Calculated properties

[HSE] stannite InZn2CuSe4: calculated lowest direct bandgap = 1.44 eV, calculated Eg (with SOC) = 1.38 eV
[r2SCAN+rVV10] Na5CeS4 in Immm: formation energy from the elements = -1.54 eV atom⁻¹
[r²SCAN] HfZrFe2Ir2Al2 in P-4m2: ⟨V_Bader⟩(Hf) = 11.8 Å3, ⟨V_Bader⟩(Zr) = 11.7 Å3, ⟨V_Bader⟩(Fe) = 14.7 Å3, ⟨V_Bader⟩(Ir) = 25.8 Å3, ⟨V_Bader⟩(Al) = 6.3 Å3
[r²SCAN] IrNbTi2 in No. 131: average net Bader charge per Ti atom = 1.05 e, average net Bader charge per Nb atom = 0.58 e, average net Bader charge per Ir atom = -2.69 e
[r²SCAN] Pd5SrAs3 in No. 63: reflectivity (450 nm) = 47 %, reflectivity (550 nm) = 53 %, reflectivity (633 nm) = 58 %, reflectivity (650 nm) = 58 %
[r²SCAN] Cs2Al2Si3O10 in Fdd2: dNN(Si–O) = 1.61 Å, dNN(Al–O) = 1.74 Å, dNN(Cs–O) = 3.10 Å
[r²SCAN] IrNi15Fe4 in No. 123: density of states at the Fermi energy = 0.77 per eV per atom
[r2SCAN+rVV10] MnTaTe4 in P-3m1: bare intraband plasma frequency ħω_p = 3.04 eV, lowest of the three principal unscreened plasma energies = 1.12 eV, lowest plasmon excitation energy = 17.87 eV, opaque-surface solar absorptance α_sol = 53 %, VLT (10 nm film) = 42 %, hyperbolic window width = 0.00 eV